Crystal  Symmetry  Theory  Result
SrCePd₂Sb₂  #164  r2SCAN+rVV10  site moments (Ce) 0.91 μB
ZrNbAl₂  #123  r2SCAN meta-GGA  quadrupole coupling size (Nb) 38.3 MHz; highest NQR line (Nb) 6.38 MHz; field gradient Vzz (Al) -2.77 ×10²¹ V/m²; field gradient's asymmetry (Al) 0.08; quadrupole coupling size (Al) 9.82 MHz; highest NQR line (Al) 2.94 MHz